First-principles data

Task: estimate the HSE06+D3 result for orthorhombic AlGaS₃ (Cmc2₁) (-0.75% biaxial strain in the (010) plane).
Answer: calculated band-gap energy 3.7 eV

Task: estimate the MS1 result for Co2PtPd (P4/nmm).
Answer: magnetic moment per atom 1.1 Bohr magnetons per atom

Task: estimate the PET-MAD-S 1.6 (machine-learned potential) result for orthorhombic Sc₄S₃ (Cmmm) (+1.12% shear strain between [010] and [100]).
Answer: E(ε) − E(0) 0.396 meV atom⁻¹ and tangential stress 0.572 GPa

Q: What does LAK give for tetragonal CrCs₂ClBr₅ (I4mm) (+2.4% biaxial strain in the (001) plane)?
A: The DOS within ~0.2 eV of E_F is 1.133 states/eV per atom, the near-E_F spin polarization is 72.69 % and the largest local spin magnetic moment μ_spin is 2.920 μ_B.

Q: What does GGA-PBEsol give for Mg2CdZn2O5 (I-4m2)?
A: The lowest ω_opt(Γ) (< 0 if imaginary) is 64.45 cm-1.

Task: estimate the rev-vdW-DF2 result for rhombohedral MnV₃Se₈ (R-3m) (remark: not the ground state).
Answer: V/N 20 Å³/atom

Task: estimate the GGA-PBEsol result for Sr2AlNbO6 (Fm-3m) (+3.6% uniaxial strain along [111], other dimensions held).
Answer: E(ε) − E(0) 15.06 meV atom⁻¹ and uniaxial tensile stress (negative in compression) 11.09 GPa

Task: estimate the SevenNet-l3i5 (machine-learned potential) result for monoclinic HfAg₃Br₇ (Cm).
Answer: formation enthalpy -0.9 eV per atom